Crystal & Symmetry & Method & Enthalpy of formation [eV atom⁻¹] \\
\hline
CoFe$_{5}$O$_{8}$ & C2/m, monoclinic & HSE & -1.7 \\
LuFe2O4 & P2/m & r²SCAN+U+rVV10 & -2.4 \\
La2ZnNiO5 & Ima2 & r²SCAN+U & -2.7 \\
Rb$_{3}$NaW$_{2}$O$_{8}$ & P$\bar{3}$m1, trigonal & HSE & -2.2 \\
half-Heusler TaIrSn & - & HSE & -0.7 \\
YbNiAl$_{2}$ & Cmcm, orthorhombic & r²SCAN & -0.6 \\
LuCu2ScS4 & Pm & r²SCAN & -1.5 \\
Na$_{4}$CoO$_{3}$ & Cc, monoclinic & r²SCAN & -1.4 \\